First-principles data

We ran optB88-vdW//rev-vdW-DF2 on Mo/N-terminated β-Mo₂N(001) with adsorbed CH₃Cl (remark: the same calculation in rev-vdW-DF2 missed its lab check on binding energies) and found that its Gibbs free energy change on adsorption (harmonic) at 200 °C and 10 Pa is 0.29 eV, its Gibbs free energy change on adsorption (harmonic) at 300 °C and 10 Pa is 0.51 eV and its Gibbs free energy change on adsorption (harmonic) at 400 °C and 10 Pa is 0.72 eV.